{"compound": "F on O's site in amorphous In-Zn oxide (In:Zn = 5:1)", "system": "at an O site originally bonded to Zn at 2.07 Å, In at 2.16 Å, In at 2.19 Å, In at 2.33 Å", "method": "DFT-r2SCAN", "remark": "a learned potential made the glass; not checked against measurements; one site in one model; includes a lasting rearrangement of the glass", "Fermi level, counted upwards from the conduction band minimum, at which the ion takes two electrons and parts into a neutral O vacancy and a distant ion (charge +1) [eV]": 1.56}
{"compound": "VN", "space_group": "#187", "system": "solute Ca atoms, rich limits set by the pure elements or spontaneous vacancies, ignoring other compounds", "method": "optB86b-vdW on r2SCAN geometries", "remark": "the same calculation in r2SCAN missed its lab check; a structure wasn't relaxed in its final electronic state; this route is in doubt", "activation energy for V-vacancy-mediated diffusion at equilibrium under V-rich conditions, referenced to the most stable site [eV]": 6.46, "equilibrium activation energy for diffusion by the V vacancy mechanism, relative to its most stable site (N-rich limit) [eV]": 3.73}
{"compound": "cuprite Cu₂O", "system": "Rh incorporated on the Cu sublattice", "method": "DFT-HSE06", "most positive stable charge [e]": 1, "lowest value of q among the stable charge states [e]": -1}
{"compound": "interstitial Cl in a-InGaZnO₄ cooled at a rate of 270 K ps⁻¹", "system": "mean over sites", "method": "DFT-r2SCAN", "remark": "a learned potential made the glass; not checked against measurements; a lower hop is often missed; one hop doesn't show how mobile it is", "lowest Em for one Cl hop, q = -1 [eV]": 0.91}
{"compound": "Zn/Si co-doped zinc-blende Al₀.₆₇Sc₀.₃₃N (4.17% Zn and 4.17% Si, as fractions of cation sites)", "system": "stress-free, one quasi-random Al28Sc16Si2Zn2N48 cell", "method": "DFT-PBEsol", "remark": "not checked against measurements", "unit-cell dimension a [Å]": 4.530}
{"compound": "α-Ge", "system": "Mo on a lattice site, in its lowest form at each charge", "method": "DD-r2SCAN", "remark": "the spin is unsure; one charge would lose its carrier to a band", "acceptor ionization energy (0/−1) [eV]": 0.68, "linear pressure coefficient of ε(0/-1) − E_VBM [meV/GPa]": -5, "∂(E_CBM − ε(0/-1))/∂P [meV/GPa]": 54}
{"compound": "Si(100)(2×1)-Br, one Br atop each dimer atom", "system": "etch step (*Si)2(*SiBr)SiBr + F(g) → (*Si)2SiBrF + *SiBr• (F• breaking the Si-Si dimer bond), 1.18 nm² cell", "method": "r2SCAN+rVV10", "remark": "this method missed its lab check on barriers; a barrierless path may exist; a lower path may exist; its electronic state is in doubt; other bonds change too; semilocal DFT tends to lower or remove radicals' barriers; the etchant has already bound at the start; the path was followed in a higher electronic state; the saddle may be that of another motion", "activation barrier from the start of the path [eV]": 0.55, "transition-state energy vs. reactants at infinite separation [eV]": -2.66}
{"compound": "a-In-Ga-O (cation ratio In:Ga = 1:1)", "system": "O atom (bonded to 3 Ga at 1.86 to 1.99 Å), defect-free, quenched sample 8", "method": "DFT-r2SCAN", "remark": "such values missed their lab check; a learned potential made the glass", "C_Q (e²qQ/h) of ¹⁷O [MHz]": 5.71, "η (EFG)": 0.08}
{"compound": "scission of surface-bound SiH₂N(CH₃)₂ into surface-bound N(CH₃)₂ and SiH₂ on the Si/Ti termination of Ti₅Si₃(0001)", "method": "RPBE//rev-vdW-DF2", "remark": "not checked against measurements; the program warned about an electronic state", "reaction energy with each species adsorbed separately [eV]": 0.40}
{"compound": "bare (1̄11) surface of monoclinic ZrO₂", "system": "reaction Zr* + 2 In(CH3)3(g) → [2 In in Zr's place, with 2 CH3 adsorbed]* + Zr(CH3)4(g) at a top Zr atom (originally bonded to 6 O), 1.33 nm² cell", "method": "ωB97M-V//r2SCAN+rVV10", "remark": "not checked against measurements; a state may be metastable", "ΔE of the conversion reaction [eV]": 2.90}
{"compound": "amorphous 5:1:3 indium-gallium-zinc oxide", "system": "O atom (bonded to 2 In, 1 Ga and 1 Zn; to 1 In, 1 Ga and 1 Zn without the defect; 3.07 Å from the defect) at an O vacancy (charge +2; the missing O was bonded to 2 In and 2 Zn; nearest metals Zn at 1.8 Å, Zn at 2.0 Å, In at 2.4 Å, In at 2.4 Å and Ga at 3.1 Å)", "method": "HSE06 on r2SCAN geometries", "remark": "such values missed their lab check; a learned potential made the glass; includes a lasting rearrangement of the glass", "C_Q (e²qQ/h) of ¹⁷O [MHz]": 3.47}
{"compound": "AlCl₃* → AlCl₂* + Cl* step on Al/Ni-terminated NiAl(110) carrying 1.2 preadsorbed N,N'-diisopropylacetamidinate (iPr-amd) ligands per nm²", "system": "1.64 nm² cell, iPr-amd: N,N'-diisopropylacetamidinate", "method": "rev-vdW-DF2", "remark": "this method missed its lab check on clean surfaces' barriers; the barrier may be too high, as the path starts above the reactants' lowest state", "activation energy from the adsorbed reactant [eV]": 0.45, "apparent activation energy relative to the gas-phase reactant [eV]": -1.14}
{"compound": "wurtzite AlN", "space_group": "P63mc", "system": "C on N's site next to Mg on Al's site, charge -1, spin 1/2, about C3v symmetry, nucleus: Mg with 3 N at 2.01 to 2.02 Å and 1 C at 2.16 Å, part of the defect, 2.16 Å from the atom with the most spin", "method": "DFT-HSE06", "²⁵Mg quadrupolar coupling constant CQ [MHz]": 14.1, "quadrupole asymmetry parameter": 0.00, "spin-up minus spin-down electron count in the atom's Voronoi cell [electrons]": 0.083, "atomic s spin population ρs (PAW sphere) [electrons]": 0.006, "local p-channel spin population (PAW-sphere projection) [electrons]": 0.019, "integrated d spin density inside the atomic PAW sphere [electrons]": 0.007}
{"compound": "clean rutile TiO₂(110) surface", "system": "Cl atom (bonded to Ti of the surface) of the adsorbed product of the step TiCl4 → TiCl3* + Cl*, coverage 0.87 per nm²", "method": "r2SCAN+rVV10", "remark": "the product may have lower forms", "Cl–Ti bond length to the surface [Å]": 2.21, "z − z(top heavy atom of the adsorbate-free surface) [Å]": 1.3}
{"compound": "bare wurtzite ZnO(101̄0) surface", "system": "C atom (in CH3; bonded to 3 H, and to Zn of the surface; one of 2 alike) of the adsorbed product of the step AlMe2* → AlMe* + Me* (earlier: AlMe3 monomer dissociates at its bond to Me), coverage 0.75 per nm²", "method": "PBEsol ΔSCF on r2SCAN+rVV10 geometries", "remark": "its lab check passed, but had no case like this; the product may have lower forms", "C 1s core-level binding energy (CLBE, from the surface's pre-adsorption vacuum level, aligned to one measured peak) [eV]": 287.90}
{"compound": "zinc blende AlN with Ga on 8.33% of the cation sites and La on 8.33% of the cation sites", "system": "stress-free, one quasi-random Al40Ga4La4N48 cell", "method": "r2SCAN+rVV10", "ECN of N": 3.7, "mean interatomic distance from N to its bonded neighbors [Å]": 1.912}
{"compound": "α-cristobalite SiO2(101) with 2.4 OSiMe3 and 2.4 OH per nm²", "system": "band of the antisymmetric Si-O stretch of O bonded to two Si (one mode per cell) at the reacting site after the step O-H* + SiMe3(NMe2) → O-SiMe3* + HNMe2, 1.6 nm² cell", "method": "rev-vdW-DF2", "remark": "one of several forms of this termination; the product may have lower forms", "mean bond length ⟨r⟩ of the stretching bonds [Å]": 1.637}
{"compound": "CH₃CCH/Rh(100) adsorption system", "method": "rev-vdW-DF2", "shortest C–Rh bond length between adsorbate and surface [Å]": 2.06, "longest intra-adsorbate C-H bond length [Å]": 1.11, "maximum C–C bond distance in the adsorbate [Å]": 1.51}
{"compound": "m-HfO₂(001) on a-SiO₂", "system": "Hf atom (bonded to 6 O at 2.05 to 2.39 Å; 2.0 Å from the defect's centre; 6.3 Å into the monoclinic HfO2 from the other interface) at an O vacancy (charge 0; 5.9 Å into the monoclinic HfO2 from the interface) in a stack", "method": "DFT-HSE06", "remark": "one small model of the interface", "IAO partial charge on Hf in the ground state [e]": 1.31}
{"compound": "gas-phase reaction Co(acac)2 + O → Co(CH₃C(O)CHC(CH₂)O)(acac) + OH", "system": "acac: acetylacetonate", "method": "PBE0-D3(BJ)//ωB97X-D3(BJ)", "remark": "the same calculation in ωB97M-V missed its lab check on activation energies", "activation enthalpy at 298 K (from separated reactants, sextet path) [kJ/mol]": -4.2}
{"compound": "a-Ga-Zn-O (cation ratio Ga:Zn = 2:1)", "system": "O atom (bonded to 2 Ga and 2 Zn; 3.64 Å from the defect) at interstitial H (charge -1; as H on metal; nearest metals Ga at 1.6 Å, Zn at 2.1 Å, Zn at 2.8 Å, Ga at 2.9 Å and Zn at 3.5 Å)", "method": "HSE06 on r2SCAN geometries", "remark": "such values missed their lab check; a learned potential made the glass; usually not the lowest form at this charge; includes a lasting rearrangement of the glass", "C_Q (e²qQ/h) of ¹⁷O [MHz]": 3.25}
{"compound": "gas-phase dissociative electron attachment e⁻ + Ti(NCO)(NMe2)3 → Ti(NMe2)3⁻ + NCO", "method": "ωB97M-V//ωB97X-D3(BJ)", "remark": "not checked against measurements; a ground state's spin is unsure", "0 K thermochemical limit for the reaction [eV]": 4.77}
{"compound": "a-In-Ga-O (cation ratio In:Ga = 1:2)", "system": "O atom (bonded to 2 Ga; to 3 Ga without the defect; 2.69 Å from the defect) at an O vacancy holding two H (charge 0; as two H on metals; the missing O was bonded to 3 Ga; nearest metals Ga at 1.9 Å, Ga at 2.3 Å, Ga at 2.7 Å, Ga at 3.0 Å and Ga at 3.3 Å)", "method": "HSE06 on r2SCAN geometries", "remark": "such values missed their lab check; a learned potential made the glass; includes a lasting rearrangement of the glass; the sign means little, as η is near 1", "C_Q (e²qQ/h) of ¹⁷O [MHz]": 4.31}
{"compound": "Co(tmeda) adsorbed on Al/Co-terminated CoAl(110) precovered with 5.5 AlCl per nm²", "system": "0.91 nm² cell, tmeda: tetramethylethylenediamine", "method": "rev-vdW-DF2", "remark": "this method missed its lab check on clean surfaces; an adsorbed state may be short-lived; it binds differently on the clean surface", "E_ads − E_ads(clean surface), positive if weaker [eV]": 0.73}
{"compound": "amorphous In-Ga-Zn oxide (In:Ga:Zn = 1:4:1)", "system": "Ga atom (bonded to 4 O; 3.89 Å from the defect) at interstitial H (charge -1; as a hydroxyl; nearest metals Ga at 2.5 Å, Ga at 2.7 Å, In at 2.7 Å, In at 2.7 Å and Zn at 2.8 Å)", "method": "HSE06 on r2SCAN geometries", "remark": "such values missed their lab check; a learned potential made the glass; metals trap two of the electrons, and in HSE06 such forms are almost never as stable as charge +1; includes a lasting rearrangement of the glass", "⁷¹Ga quadrupolar coupling constant C_Q [MHz]": 15.5}
{"compound": "extra O atom at an interstitial site near the amorphous HfO₂/amorphous InGa₃Zn₂O₈ interface", "system": "3.4 Å into the amorphous HfO2 from interface 2, bonded to 2 Hf + 1 O at charge +2, bonded to 3 Hf at charge -2", "method": "HISS", "remark": "one site in one model; includes a wider rearrangement of the stack; not converged with the cell's size; the same calculation in HSE06 missed its lab check", "Fermi level above the amorphous InGa₃Zn₂O₈ VBM at which charge states +2 and +1 have equal formation energy [eV]": 1.12}
{"compound": "InGaZnO4 (R3m) with V on 11.1% of the Zn sites (1.4×10²¹ cm⁻³)", "system": "crystal with Ga and Zn in separate layers, periodic array of neutral dopants, at the undoped r2SCAN lattice, no spin-orbit coupling", "method": "LAK on r2SCAN geometries", "remark": "not checked against measurements", "projection of the CBM state onto V [%]": 0.6, "conduction-band-edge spin splitting ΔEc (minority − majority) [eV]": 0.013}
{"compound": "amorphous-phase GeSe₂", "system": "one CH4 molecule, at one cell's bottleneck, centred 2.13 Å from the nearest atom of the undisturbed glass, closest contact H to Se 2.56 Å", "method": "r2SCAN+rVV10", "remark": "a learned potential made the glass", "jump length across the barrier [Å]": 6.4, "greatest start-to-end displacement of an atom of the glass matrix in the activated hop [Å]": 0.8, "diffusion barrier of that individual hop from its less stable site, with coarser settings [eV]": 0.19, "activation energy for that single hop out of the deeper well (coarser computational settings) [eV]": 1.01}
{"compound": "Si–Ge bond cleavage in SiF₃-Ge(GeH₃)₃ (a cluster model of SiGe) by F⁻ in aqueous solution", "system": "3 further explicit waters, etchant at 1 mol/L, associative path", "method": "LC-ωPBE-D3(BJ)/SMD//B3LYP-D4", "remark": "this method missed its lab check", "ΔG(INT4) vs. separated reactants, bond cleaved and new group bound to the center, 25 °C [kJ mol⁻¹]": 24.0, "Gibbs free energy of TS5 (H transfer) relative to the separated reactants at 25 °C [kJ mol⁻¹]": 19.2, "relative Gibbs energy of the post-reaction complex (25 °C, separated reactants as zero) [kJ mol⁻¹]": -95.1}
{"compound": "amorphous Al2O3 on amorphous In3GaZn2O8", "system": "In atom (bonded to 4 O at 2.09 to 2.15 Å and 1 F at 2.24 Å; bonded to the added F; 0.7 Å into the amorphous Al2O3 from the interface) at an O vacancy with added F (charge +1; 1.2 Å into the amorphous In3GaZn2O8 from the interface) in a stack", "method": "r2SCAN ΔSCF on HSE06 geometries", "remark": "atoms' shifts narrowly missed their lab check; one small model of the interface; includes this model's interface dipole", "In 3d core-level shift with respect to the mean binding energy in the interior of a-In₃GaZn₂O₈ without the defect [eV]": 1.12}
{"compound": "bare Au(111)", "system": "ordered monolayer of the phosphonic acid C11H23O3P (R-PO(OH)2 → RPO3H* + ½ H2, R = undec-10-enyl), 3.92 molecules per nm², 2 per cell", "method": "rev-vdW-DF2", "remark": "this kind of calculation missed its lab check; such tilts were far too large; without the herringbone reconstruction", "average inclination of the tails to the substrate normal [°]": 47}
{"compound": "a-In-Zn-O (cation ratio In:Zn = 1:2)", "system": "Zn atom (bonded to 3 O and 1 H; to 4 O without the defect; 1.83 Å from the defect) at an O vacancy holding one H (charge +1; as H on metal; the missing O was bonded to 4 Zn; nearest metals Zn at 1.9 Å, Zn at 1.9 Å, Zn at 2.0 Å, Zn at 2.5 Å and Zn at 3.5 Å)", "method": "DFT-r2SCAN", "remark": "not checked against measurements; a learned potential made the glass; without the cell's charged background, about 0.2 eV higher per unit of positive charge; with the core hole its sign may differ", "initial-state Zn 1s core-level binding energy shift relative to the Zn average in the defect-free film [eV]": 0.81, "ΔEB(Zn 1s, initial state) with respect to the same site in the defect-free cell [eV]": 0.68}